First-principles data

Formula  Case  Functional  Remark  Thermodynamic threshold (T = 0 K) [eV]
ionizing collision of an electron with a free AsH₃ molecule producing AsH₂ + H⁺ + 2e  -  PBE0-D3(BJ)//ωB97X-D3(BJ)  -  16.67
gas-phase dissociative ionization e⁻ + ZrCl3(NMe2) → ZrCl3⁺ + NMe2 + 2 e⁻  -  r2SCAN-D4//ωB97X-D3(BJ)  not checked against measurements  11.46
H atom loss on electron ionization of gaseous MoH₂Cl leaving a rearranged MoHCl⁺ cation and 2 free electrons  -  CCSD(T)//ωB97X-D3(BJ)  not checked against measurements  10.54
gas-phase dissociative electron attachment e⁻ + Et2O → CH3CHOCH2CH3⁻ + H  parent molecule: diethyl ether  r2SCAN-D4//ωB97X-D3(BJ)  not checked against measurements  4.14
gas-phase dissociative electron attachment e⁻ + SiH2(NEt2)2 → SiH(NEt2)2⁻ + H  -  PBE0-D3(BJ)//ωB97X-D3(BJ)  not checked against measurements  2.75
gas-phase dissociative electron attachment e⁻ + Ti(OtBu)3 → Ti(OtBu)2⁻ + OtBu  -  r2SCAN-D4//ωB97X-D3(BJ)  not checked against measurements  4.31
the gas-phase dissociative ionization e⁻ + CH2=NH → HCNH⁺ + H + 2 e⁻  parent molecule: methanimine  ωB97M-V//ωB97X-D3(BJ)  -  11.09
the gas-phase ion-pair formation e⁻ + SiHBr2 → SiBr2⁺ + H⁻ + e⁻  -  ωB97M-V//ωB97X-D3(BJ)  not checked against measurements  10.40